First-principles data

Compound & Symmetry & Functional & Result \\
\hline
KCdP & P$\bar{6}$m2 & HSE06 hybrid DFT & volumetric mass density 3.524 g/cm3; mean nearest-neighbour distance 2.894 Å; cell parameter a 4.388 Å; c-axis length 5.157 Å; avg. NN distance at the K site (12 neighbors) 3.615 Å \\
LiBaAgVSe$_{4}$ & I$\bar{4}$ & r2SCAN meta-GGA & volumetric mass density 4.901 g/cm3; mean nearest-neighbour distance 2.555 Å; cell parameter a 7.056 Å; c-axis length 8.424 Å; avg. NN distance at the Li site (4 neighbors) 2.634 Å \\